formula	space group	case	theory	remark	result
C-decorated Σ3(111)/[1$\bar{1}$0] coherent twin GB in fcc-Rh	-	interstitial, 3.2 solute atoms per nm²	PBEsol + Landauer transport	the same calculation in r2SCAN missed its lab check on pure metals' clean boundaries; the solute hardly binds there; the solute's site lies off the boundary plane; may not be converged	ΔRA relative to the clean boundary 0.0845 fΩ m²; specific resistance 0.162 fΩ m²; average electron reflection coefficient 26.3 %; G/A (Landauer) 1.620 ×10¹⁵ S/m²
HfS2 (P-3m1) with As on 5.56% of the S sites (1.7×10²¹ cm⁻³)	-	bulk layered crystal, periodic array of neutral dopants, at the undoped r2SCAN+rVV10 lattice, no spin-orbit coupling	LAK on r2SCAN+rVV10 geometries	not checked against measurements; its carriers are neither clearly free nor bound; the valence band edge is ill-defined	calculated average energy of the spin-minority As p gap state, referenced to the valence-band maximum 0.26 eV; calculated bottom of the As p in-gap level in the minority-spin channel, referenced to the valence band maximum -0.29 eV; calculated maximum energy of the minority-spin As p-derived gap states above the VBM 1.08 eV; filling of the minority-spin As p level in the gap 62 %; minority-spin As p gap-level weight on As 32 %
orthorhombic HfO$_{2}$	Pca2$_{1}$	titanium–hydrogen defect pair (Ti$_\text{Hf}$–H$_\text{i}$), charge +1, C1 symmetry	PBEsol at r2SCAN's lattice	-	length of the defect's H-O bond 0.998 Å; H···A distance (A = nearest acceptor faced by the defect H, here O) 1.748 Å
Al(N(CH3)2)3(ad) + RuF5(ad) → Al(N(CH3)2)3F(ad) + RuF4(ad) on RuAl(110) (Al/Ru-terminated)	-	-	rev-vdW-DF2	this method puts whole depositions too far uphill	ΔE of reaction with adsorbates at infinite separation -1.39 eV
cubic NiSi$_{2}$	Fm$\bar{3}$m	Mn$_\text{i}$ migration	PBEsol on r2SCAN geometries	not checked against measurements	activation energy for migration in three dimensions 3.86 eV; formation energy of the highest transition state for Mn migration, referenced to bulk Mn 3.84 eV
sapphire (Al$_{2}$O$_{3}$)	-	lanthanum–hydrogen defect pair (La$_\text{Al}$–H$_\text{i}$), charge 0, spin 1/2, about C1 symmetry, nucleus: Al with 6 O at 1.86 to 1.98 Å and 1 H at 1.90 Å, 1.9 Å from the atom with the most spin	DD-PBE0 on HSE06 geometries	this charge is never the stable one	²⁷Al nuclear quadrupole coupling constant (NQCC) 2.30 MHz; Voronoi spin population of the atom 0.003 electrons
rhombohedral Sb$_{2}$Te$_{3}$	R$\bar{3}$m	iridium on the antimony site	DD-RSH-CAM	-	shortest Ir–Te bond length, q = 0 2.67 Å; displacement of Ir from the lattice site in charge state 0 0.32 Å
the reaction AlI3* → AlI2* + I* on Al-terminated Al3Ta(110) precovered with 8.6 Cl per nm²	-	1.4 nm² cell	RPBE//rev-vdW-DF2	the surface itself rearranges; the layer rearranges into a lower form than its reference; the layer has a lower arrangement that the search missed; counts from the reactant's rearranged layer; may include a further rebuilding of the surface; the reactant is unbound in this method, so this means little	E$_{a}$ from the adsorbed reactant 1.38 eV